[DFT-r2SCAN] CsInC2S6 [R-3]: energy of formation = -0.28 eV/atom
[MACE-MPA-0 (machine-learned potential)] Ba6MgZnS8 [R32]: energy of formation = -1.79 eV/atom
[r2SCAN+rVV10] KRbCdSnCl6 [R3]: energy of formation = -1.71 eV/atom
[DFT-PBEsol] ZrTi2RuN4 [R3m]: energy of formation = -1.30 eV/atom